Ge2SnN4 (Pm) by PBEsol => density 5.581 g/cm³, mean distance to the nearest neighbour 1.867 Å, lattice constant a 8.223 Å, lattice constant b 3.192 Å, lattice constant c 8.249 Å, β of the conventional cell 118.4 °
zinc-blende GaSb (F-43m), Zn substituting for Ga, 1 in 16 by PBE => lattice constant a 6.205 Å, mean distance from the doped site to its 4 nearest neighbours 2.650 Å, change in volume per atom -0.720 %